Calculated properties

Within DFT-r2SCAN, Hf3TiRu2 (P4/mmm, no. 123) is found to have a free-carrier plasma frequency of 3.48 eV, a Fermi-surface rms average of v_F of 3.32 ×10⁵ m/s, a ρ_0λ product of 16.1 ×10⁻¹⁶ Ω m², a plasma frequency along the direction where it is lowest of 2.83 eV, a largest intraband plasma frequency of 3.76 eV and a ρλ along the most favorable axis of 13.3 ×10⁻¹⁶ Ω m².

VAlGe (P4/nmm) was studied in DFT-r2SCAN, where its free-carrier plasma frequency equals 2.77 eV, its Fermi-surface rms average of v_F equals 2.88 ×10⁵ m/s, its ρ_0λ product equals 19.7 ×10⁻¹⁶ Ω m², its plasma frequency along the direction where it is lowest equals 1.80 eV, its largest intraband plasma frequency equals 3.15 eV and its ρλ along the most favorable axis equals 15.5 ×10⁻¹⁶ Ω m².